an interstitial Al atom in sp²-bonded a-BN (EF − E_VBM = Eg/2) was studied in r²SCAN+rVV10 on r²SCAN geometries (remark: not checked against measurements; the glass is a bond-switching model), where its minimum-energy charge state q equals 1 e.

an additional gallium atom in the amorphous In2O3 matrix (EF − E_VBM = Eg/2) was studied in PBEsol on r²SCAN geometries (remark: not checked against measurements; a learned potential made the glass), where its minimum-energy charge state q equals 3 e.

an additional aluminum atom in the amorphous ZrO2 matrix (EF − E_VBM = Eg/2) was studied in HSE06 on r²SCAN geometries (remark: not checked against measurements; a learned potential made the glass), where its minimum-energy charge state q equals 3 e.

Within HSE06 on r²SCAN geometries, substitutional O on the C site at the Si core of the basal 30° Shockley partial dislocation in SiC (P63mc) (4H polytype, Burgers vector 1/3⟨1-100⟩, line along ⟨11-20⟩, glide plane (0001), core structure: glide set, with its core atoms paired along the line, one defect per 12.3 Å of line) (remark: not checked against measurements) is found to have a ground-state charge of the core-segregated defect with EF at the middle of the band gap of 1 e, an equilibrium charge state q in the bulk for EF = E_VBM + Eg/2 of 2 e, a Fermi level above the bulk VBM at which the defect at the core changes between charge states +2 and +1 of 1.56 eV, a Fermi level above the bulk VBM at which the defect at the core changes between charge states +1 and 0 of 1.64 eV, a bulk defect level (+2/+1) above Ev of 2.12 eV and a bulk defect level (+1/0) above Ev of 2.33 eV.